First-principles data

With r²SCAN with HSE06 band edges, we obtain for nitrogen at the oxygen position in smithsonite (zinc carbonate) a 300 K emission peak width (FWHM) for capture of a CBM electron by the 0 charge state of 0.86 eV.
With DFT (r2SCAN), we obtain for the (10-11) surface of CuHPO4 (R-3) (ending in CuHO2 over O and O, from the bulk band edges) an electron affinity (EA) of 5.94 eV.
Calculations on the (100) surface of Ba2Sc2O5 (Pbam) (ending in O over BaSc and O, from the bulk band edges) with hybrid DFT (HSE06) yield an electron affinity (EA) of 0.64 eV.
Calculations on the complex formed by the gallium vacancy and zinc at the gallium position in gallium nitride with hybrid DFT (HSE06) (remark: Zn_Ga–v_Ga can rearrange into a lower defect) yield a total magnetization for charge state q = -2 of 2 μ_B and a total magnetization for charge state q = -3 of 1 μ_B.